| Compound | Space group | Theory | Remark | Piezoelectric stress coefficient e14 [C m⁻²] |
|---|---|---|---|---|
| Zn3BeS4 | P-43m | r2SCAN meta-GGA | signs depend on the cell's orientation | 0.06 |